Computed values

Zn3S2Se (space group C222) was studied in HSE06@PBE, where its theoretical band gap equals 2.20 eV.

Within HSE06@PBE, Ba2NBr (space group R-3m) is found to have a theoretical band gap of 2.02 eV.

KAlTe2 (space group I4/mcm) was studied in GW (G0W0 from PBE), where its theoretical band gap equals 2.71 eV.

Within GLLB-SC, Cd4MgZnSe2Te4 (space group P3m1) is found to have a theoretical band gap of 1.26 eV.

Within HSE06, rock-salt PbTe (space group Fm-3m) is found to have a theoretical band gap of 1.07 eV. When it is measured, the band gap is 0.29 eV (NaCl type, at L).

Li2PbO2 (space group P212121) was studied in HSE06@PBE, where its theoretical band gap equals 2.89 eV.

NaVO2 (space group R-3m) (+3% biaxial strain in the (001) plane) was studied in PBE+U (remark: not the ground state), where its theoretical band gap equals 2.18 eV.

Within mBJ, ScAl3O6 (space group Cm) (biaxial ε∥ = +1.2%, (100) plane) is found to have a theoretical band gap of 5.37 eV.

Within PBEsol, K2ClBr (space group C2/m) (+4.5% [100]/[010] shear strain) is found to have a theoretical band gap of 4.52 eV.

GaY2N3 (space group P3m1) was studied in HSE06, where its theoretical band gap equals 2.11 eV.

As2Se5 (space group Fdd2) was studied in PBEsol, where its theoretical band gap equals 1.38 eV.

Within HSE06, Mg2TiO4 (space group Fd-3m) (lattice fixed to that of Mg2SiO4) is found to have a theoretical band gap of 6.55 eV.

Within HSE06, TiSiO4 (space group Cmmm) (+1.6% biaxial strain in the (001) plane, other dimensions held) is found to have a theoretical band gap of 2.65 eV.

rock-salt NaBr (biaxial ε∥ = +1.5%, (111) plane) was studied in r2SCAN+D3(BJ), where its theoretical band gap equals 4.94 eV. Experiment gives unstrained NaBr (Fm-3m) a band gap of 7.7 eV (single crystal).

FePt2Ni4 (space group R-3m) was studied in PBEsol, where its theoretical band gap equals 0.00 eV.

InGaO3 (space group Cm) was studied in LDA, where its theoretical band gap equals 1.19 eV. Experimentally, InGaO3 (β-Ga2O3 type, C2/m) has a band gap of 3.3 eV (approximate).